First-principles data

## K1 O2 Pr1 [R-3m], (11-20) surface plane, 3.6 Å thick
PBEsol+SOC results
density of states N(E) averaged over approximately E_F ± 0.2 eV: 1.510 states/eV per atom
largest atomic spin magnetic moment: 1.726 μ_B
largest single-atom μ_orb (magnitude): 1.126 μ_B

## Co3 Fe2 Mn1 [Cmmm], (0 1 0) surface plane, 6.0 Å thick
HSE06 results
density of states N(E) averaged over approximately E_F ± 0.2 eV: 0.296 states/eV per atom
spin polarization near E_F: -31.84 %
largest atomic spin magnetic moment: 3.860 μ_B

## As2 Cu1 Y1 [I4/mmm]
GAM results
density of states N(E) averaged over approximately E_F ± 0.2 eV: 0.222 states/eV per atom

## As1 C2 Hf4 Se1 [P-6m2], (11-20) surface plane, 8.5 Å thick
r2SCAN+SOC results
density of states N(E) averaged over approximately E_F ± 0.2 eV: 0.434 states/eV per atom

## ScAuAg [I4mm]
r²SCAN results
density of states N(E) averaged over approximately E_F ± 0.2 eV: 0.348 states/eV per atom
mean Fermi speed: 5.760 10⁵ m/s

## Mg2Ir2Al [Immm], (010) surface, 8.3 Å film
v2-sregTM results
density of states N(E) averaged over approximately E_F ± 0.2 eV: 0.890 states/eV per atom

## Ag3 Mg2 Sc2 [R-3m], (0001) surface plane, 7.1 Å thick
r²SCAN results
density of states N(E) averaged over approximately E_F ± 0.2 eV: 0.694 states/eV per atom

## Al2 Cu5 Si1 [I4/mmm], (1 0 0) surface plane, 5.6 Å thick
LDA results
density of states N(E) averaged over approximately E_F ± 0.2 eV: 0.386 states/eV per atom

## ordered Ba0.75Sr0.25, slab cut parallel to the (001) plane, approximately 14 Å thick, {110} in cubic notation, with calcium replacing the outermost barium
r²SCAN results
density of states N(E) averaged over approximately E_F ± 0.2 eV: 1.322 states/eV per atom

## Sr2IrZn [R3m], (11-20) surface, 15.1 Å film
HSE06 results
density of states N(E) averaged over approximately E_F ± 0.2 eV: 0.567 states/eV per atom

## Bi4 Rh1 [P4/nbm], (1 1 0) surface plane, 6.6 Å thick
HSE12s results
density of states N(E) averaged over approximately E_F ± 0.2 eV: 0.320 states/eV per atom

## IrCo3Ni [R3m], (11-20) surface, 5.1 Å film
GGA-PBEsol results
density of states N(E) averaged over approximately E_F ± 0.2 eV: 1.360 states/eV per atom
spin polarization near E_F: -40.96 %
largest atomic spin magnetic moment: 1.924 μ_B

## Ag1 Cu2 Sn4 [R-3m]
SOGGA results
remark: doubtful
density of states N(E) averaged over approximately E_F ± 0.2 eV: 0.427 states/eV per atom

## NiCu2Al3 [P4/mmm]
vdW-DF3-opt1 results
density of states N(E) averaged over approximately E_F ± 0.2 eV: 0.229 states/eV per atom

## PtNi3Al6 [P3m1], (11-20) surface, 8.1 Å film
HISS results
density of states N(E) averaged over approximately E_F ± 0.2 eV: 0.292 states/eV per atom

## L12 TaRh3 [Pm-3m], (1 1 1) surface plane, 6.7 Å thick
optPBE-vdW results
density of states N(E) averaged over approximately E_F ± 0.2 eV: 1.020 states/eV per atom

## Ge1 Nb1 Ta1 [Pnma], (0 0 1) surface plane, 8.4 Å thick
r²SCAN results
density of states N(E) averaged over approximately E_F ± 0.2 eV: 0.533 states/eV per atom

## Y4ZnAl3 [P4/mmm], (110) surface, 12.4 Å film
HSEsol results
density of states N(E) averaged over approximately E_F ± 0.2 eV: 0.448 states/eV per atom

## B2 Mo2 V1 [P4/mbm], (1 0 1) surface plane, 9.6 Å thick
LDA results
density of states N(E) averaged over approximately E_F ± 0.2 eV: 0.567 states/eV per atom

## Fe3 P1 W2 [P6_3/mmc], (10-10) surface plane, 8.2 Å thick
GGA-PBEsol results
density of states N(E) averaged over approximately E_F ± 0.2 eV: 1.197 states/eV per atom
spin polarization near E_F: -11.78 %
largest atomic spin magnetic moment: 2.167 μ_B

## CoPtCu2 [P4mm]
HSE06 results
density of states N(E) averaged over approximately E_F ± 0.2 eV: 0.326 states/eV per atom
spin polarization near E_F: -29.84 %
largest atomic spin magnetic moment: 2.280 μ_B

## Ni2 Si1 Sr1 [Pmmn], (1 0 0) surface plane, 4.0 Å thick
r²SCAN results
density of states N(E) averaged over approximately E_F ± 0.2 eV: 0.399 states/eV per atom

## Pd4 Pt4 Zn1 [I4/mmm], (1 1 0) surface plane, 5.8 Å thick
r²SCAN results
density of states N(E) averaged over approximately E_F ± 0.2 eV: 1.248 states/eV per atom

## Al1 Pt1 Y1 [Pnma], (0 1 0) surface plane, 6.6 Å thick
vdW-DF2 results
density of states N(E) averaged over approximately E_F ± 0.2 eV: 0.869 states/eV per atom

## Ti5NbRu6 [Immm], (001) surface, 13.0 Å film
r²SCAN results
density of states N(E) averaged over approximately E_F ± 0.2 eV: 0.602 states/eV per atom

## Ti3Ir2Pt [P4/mmm], (101) surface, 11.1 Å film
HSE06 results
density of states N(E) averaged over approximately E_F ± 0.2 eV: 0.486 states/eV per atom

## Ge1 Nb1 Ti1 [P4/nmm], (1 0 0) surface plane, 10.8 Å thick
GGA-PBEsol results
density of states N(E) averaged over approximately E_F ± 0.2 eV: 0.849 states/eV per atom

## N1 Si1 Zr3 [Cmcm]
LDA results
density of states N(E) averaged over approximately E_F ± 0.2 eV: 0.480 states/eV per atom

## Ge1 Sc1 Tb1 [I4/mmm]
HSE06 results
density of states N(E) averaged over approximately E_F ± 0.2 eV: 0.322 states/eV per atom
spin polarization near E_F: 56.47 %
largest atomic spin magnetic moment: 6.281 μ_B

## C4 Hf1 Mo1 Zr2 [C2/m], (0 1 0) surface plane, 4.8 Å thick
v2-sregTM results
density of states N(E) averaged over approximately E_F ± 0.2 eV: 0.404 states/eV per atom

## MoSi2, (101) film, about 12 Å thick, with As for the outermost Si
HSE06 results
density of states N(E) averaged over approximately E_F ± 0.2 eV: 0.125 states/eV per atom

## Co1 Ta8 [I4/mmm], (1 1 0) surface plane, 13.5 Å thick
HISS results
density of states N(E) averaged over approximately E_F ± 0.2 eV: 0.627 states/eV per atom